DFT results

1. TiGeO4 (Cmmm), at 5 GPa: DFT-PBEsol (remark: doubtful) mean electronic dielectric constant ε∞ 5.910
2. europium disilicide (I4_1/amd): DFT-PBE theoretical bandgap energy 0.00 eV
3. SnMgO2 (Imma): DFT-HSE06 theoretical bandgap energy 2.58 eV
4. Cs2HgInF6 (Fm-3m), at 3 GPa: DFT-PBEsol DOS at the Fermi level 0.224 states/eV per atom
5. IrCuAl (P3m1): DFT-PBE (remark: doubtful: it includes the strain energy of another functional's geometry) ΔEf -0.21 eV atom⁻¹
6. Li9Ge4 (P6_3/mmc): revPBE+D3(BJ) (remark: doubtful: it includes the strain energy of another functional's geometry) ΔEf -0.41 eV atom⁻¹
7. Si2CGe (P-4m2), -1% uniaxial strain along [100]: DFT-PBE average volume per atom 15.3 Å3/atom
8. TlAlPAs (Pmn2_1): DFT-PBEsol average volume per atom 24.6 Å3/atom
9. HfTa2 (Fd-3m), on the lattice of HfV2: WC density of states N(E) averaged over approximately EF ± 0.2 eV 1.328 states/eV per atom
10. Mg4CuO5 (I4/mmm), -1% biaxial strain in the (001) plane: DFT-PBEsol average volume per atom 9.2 Å3/atom
11. gallium arsenide: GFN1-xTB (tight binding) GH 28.88 GPa, polycrystalline Young's modulus (Hill) 73.93 GPa, elastic tensor component C11 83.31 GPa, elastic tensor component C12 42.30 GPa, elastic tensor component C44 36.34 GPa, VRH Poisson's ratio 0.280; vs experiment: shear modulus 46.6 GPa, Young's modulus 123 GPa, C11 118.77 GPa (β-ZnS type, single crystal, 298 K), C12 53.8 GPa (zinc blende, 300 K), C44 59 GPa (zincblende), Poisson's ratio 0.29 (sphalerite)
12. La2ScAlO6 (C2/m): DFT-r2SCAN hole effective mass (harmonic mean over directions) 1.456 m₀